Computed values

* CdPb6Se7 (I4/mmm, No. 139): DFT-r2SCAN volumetric mass density 7.880 g cm⁻³, mean distance to the closest neighbouring atom 2.939 Å, unit-cell edge length a 4.345 Å, c 42.61 Å, average of the 6 shortest interatomic distances from the Se site 3.063 Å
* C3ClN (P21/m, No. 11), at p = 3 GPa: HLE16 average electron effective mass 1.68 m0
* NiCrF6 (R-3, No. 148), -3% equibiaxial strain in (0001): r2SCAN+rVV10 largest local magnetic moment (spin contribution) 1.822 μ_B, E(ε) − E(0) 4.941 meV per atom, average in-plane stress (σ_xx + σ_yy)/2 (tensile > 0) -2.611 GPa
* Pb6SSe3Te2 (P3m1, No. 156): DFT-r2SCAN (remark: doubtful) harmonic mean of the directional hole effective masses 0.141 m0